{"compound": "MnP-type vanadium monosulfide", "system": "spin polarization neglected", "method": "r2SCAN meta-GGA", "formation energy [eV/atom]": -1.04, "experiment": "VS (phase not stated): formation enthalpy -45 kcal/mol (298 K)"}
{"compound": "KTiIO6", "space_group": "P312", "method": "HSE06 hybrid DFT", "formation energy [eV/atom]": -1.53}
{"compound": "Mg2SiO4", "space_group": "Cmc21", "method": "r2SCAN meta-GGA", "formation energy [eV/atom]": -2.87, "experiment": "Mg2SiO4 (forsterite, Pnma): formation enthalpy -2178.5 kJ/mol (298 K)"}
{"compound": "double perovskite La2NiPtO6", "method": "r2SCAN meta-GGA", "formation energy [eV/atom]": -2.38}
{"compound": "Ba2Hg3Tl3", "space_group": "R3m", "method": "r2SCAN meta-GGA", "formation energy [eV/atom]": -0.43}
{"compound": "CsErS2", "space_group": "R-3m", "method": "HSEsol", "formation energy [eV/atom]": -2.07}
{"compound": "Pd5BiAs", "space_group": "P4/mmm", "method": "r2SCAN meta-GGA", "formation energy [eV/atom]": -0.33}
{"compound": "PdSc2O4", "space_group": "I4/mmm", "method": "r2SCAN meta-GGA", "formation energy [eV/atom]": -2.57}
{"compound": "Y2PdGe", "space_group": "P2_1/m", "method": "r2SCAN meta-GGA", "formation energy [eV/atom]": -0.98}
{"compound": "Ga2SnTe", "space_group": "I-42d", "method": "r2SCAN meta-GGA", "formation energy [eV/atom]": -0.19}
{"compound": "Pb2Te3", "space_group": "C2/c", "method": "r²SCAN+rVV10", "formation energy [eV/atom]": -0.31}
{"compound": "Ag2FeSiSe4", "space_group": "Pmn2_1", "method": "r2SCAN meta-GGA", "formation energy [eV/atom]": -0.34}